First-principles data

We ran HISS on O vacancy with added S near the amorphous SiO2/amorphous InGaZnO4 interface (distance from interface 1 into the amorphous InGaZnO4: 1.3 Å) (remark: one site in one model; a lower structure may be missing; the passivant doesn't stay bonded at the defect; includes a wider rearrangement of the stack; an unsure charge correction; its depth differs with its charge; not checked against measurements) and found that its binding energy (positive if bound) relative to a free S atom (Fermi level at the VBM of amorphous InGaZnO4) is 12.81 eV and its binding energy (positive if bound) relative to a free S atom (Fermi level at mid-gap of amorphous InGaZnO4) is 5.70 eV.